First-principles data

Within DFT-r2SCAN, a (100)-oriented BaMgAl<sub>2</sub>Si surface in Imm2, no. 44 (9.0 Å film) is found to have an electron work function of 3.04 eV.

The (110) surface of Cu2O3 in Fdd2 (3.7 Å film) was studied in r²SCAN+rVV10, where its electron work function equals 6.66 eV.

a (100)-oriented BaAgCuSb<sub>2</sub> surface in P4/nmm, no. 129 (9.4 Å film) was studied in TM, where its electron work function equals 3.86 eV.

a (100)-oriented Zr<sub>2</sub>Co<sub>2</sub>Sn surface in P4/mbm, no. 127 (10.6 Å film) was studied in DFT (LDA), where its electron work function equals 3.76 eV.

The (111) surface of WMo in Fd-3m (3.6 Å film) was studied in r²SCAN+SOC, where its electron work function equals 4.21 eV.

a (10-10)-oriented Nb<sub>2</sub>CuAl<sub>3</sub> surface in P6<sub>3</sub>/mmc, no. 194 (13.3 Å film) was studied in DFT-r2SCAN, where its electron work function equals 4.19 eV.

Within HISS+SOC, a (100)-oriented TaRh<sub>2</sub>Zn surface in I4/mmm, no. 139 (4.1 Å film) is found to have an electron work function of 4.63 eV.

The (110) surface of NbV2Mo in P4/mmm (6.5 Å film) was studied in DFT-PBEsol, where its electron work function equals 4.72 eV.